First-principles data

compound & symmetry & functional & total magnetic moment per atom [μB/atom] \\
\hline
hexagonal YZr2Te3 & P63/mmc & r²SCAN+rVV10 & 0.0 \\
monoclinic ZnFeAuSe3 & Cm & r²SCAN+rVV10 & 0.0 \\
monoclinic MgSbTe & Pm & r²SCAN+rVV10 & 0.0 \\
monoclinic CuGe2O5 & C2/m & DFT (r2SCAN) & 0.0 \\